First-principles data

HSE12s predicts that a (0001) slab of hexagonal YH3O3 (film thickness 3.5 Å) has an ionization potential of 7.41 eV. HSEsol+SOC predicts that Sr2SnSb2 (P4/mbm) (remark: doubtful) has a density of states within about 0.2 eV of the Fermi level of 0.487 states/eV per atom. OFR2 gives Ge substituting for Sn in Hf2Sn (I4/mcm) (1 in 8) a density of states within about 0.4 eV of the Fermi level of 0.435 states/eV per atom. HSE gives ZrPd14Sn (P4/mmm) a density of states within about 0.4 eV of the Fermi level of 0.608 states/eV per atom. OFR2 gives V2Ru (P-3m1) (remark: doubtful: it includes the strain energy of another functional's geometry) a formation energy of -0.33 eV/atom. MS1 predicts that Be2SnSiAs4 (I-4) has a formation energy of -0.25 eV/atom. r²SCAN gives a tantalum-for-zirconium substitution in ZrWO4 (I4_1/amd) (1/4 substitution) a lattice constant a of 4.955 Å, a lattice constant c of 10.08 Å, a mean distance from the doped site to its 8 nearest neighbours of 2.124 Å and a change in volume per atom of -0.847 %. r²SCAN gives a neutral vacant silver site in CaAg4P2 (P4_2/mnm) (28-atom host supercell) a mean outward shift of the defect site's first shell of neighbours of -0.069 Å and a largest shift of a host atom of 0.247 Å. r²SCAN+SOC gives a (0001) slab of Au2Sb (P6_3/mmc) (film thickness 17.1 Å) a theoretical band gap of 0.00 eV. GGA-PBEsol gives a nickel-for-iron substitution (next to 6 Al and 2 Ga) in Fe4GaAl3 (Pmmm) (1/16 substitution) a substitution energy of -0.75 eV. As measured, V2O5 (Pmmn) has a band gap of 2.2 eV (indirect). MVS predicts that V2O5 (vanadia) (P2_1/c) has a theoretical widest gap near the Fermi level of 2.417 eV and a theoretical gap between filled and empty levels of 2.417 eV. r²SCAN predicts that HfTi5N6 (P4/mmm) has a lattice constant a of 3.041 Å and a lattice constant c of 12.88 Å.